When tetragonal TaVSi2As2 (space group P4mm, no. 99) is calculated with HSE, the DOS near E_F (about ±0.4 eV) is 0.171 states/eV per atom.

When rhombohedral Zr3Ag3S8 (space group R-3m, no. 166) is calculated with LDA, the DOS near E_F (about ±0.4 eV) is 0.288 states/eV per atom.

When monoclinic Hf8Zr2C7N (space group Cc, no. 9) (well-separated dopants) is calculated with r2SCAN+SOC, the DOS near E_F (about ±0.4 eV) is 0.288 states/eV per atom.

We ran BEEF-vdW on hexagonal SrAu3Zn2 (space group P6/mmm, no. 191) and found that its DOS near E_F (about ±0.4 eV) is 0.389 states/eV per atom.

We ran GGA-PBEsol on an I-on-Se substitution in trigonal La3BiSe2 (space group P-3m1, no. 164) (substituted fraction x = 1/8) and found that its DOS near E_F (about ±0.4 eV) is 0.534 states/eV per atom.

When Y substituting for La (site 2 of 2) in La6IrCoPt2 (space group R3) (1 in 24) is calculated with r2SCAN+SOC, the DOS near E_F (about ±0.4 eV) is 0.762 states/eV per atom.

When monoclinic SnGe11 (space group Pm, no. 6) is calculated with GFN1-xTB (tight binding), the DOS near E_F (about ±0.4 eV) is 0.081 states/eV per atom.

We ran GGA-PBEsol on a neutral vacancy on the Al sublattice in tetragonal AuAl (space group P4/nmm, no. 129) (periodic cell with 32 atoms) and found that its DOS near E_F (about ±0.4 eV) is 0.223 states/eV per atom.

When a Pb-on-Nb substitution in Z-phase NbCrN (substituted fraction x = 1/8) is calculated with r2SCAN+SOC, the DOS near E_F (about ±0.4 eV) is 0.432 states/eV per atom.

We ran LDA on tetragonal HfTi3In2Al2 (space group I4mm, no. 107) and found that its DOS near E_F (about ±0.4 eV) is 0.800 states/eV per atom.

We ran TM on hexagonal Ta2WVS8 (space group P-6m2, no. 187) (remark: doubtful) and found that its DOS near E_F (about ±0.4 eV) is 0.409 states/eV per atom.

We ran GGA-PBEsol on orthorhombic Cu3BiTe4 (space group Fmm2, no. 42) and found that its DOS near E_F (about ±0.4 eV) is 0.523 states/eV per atom.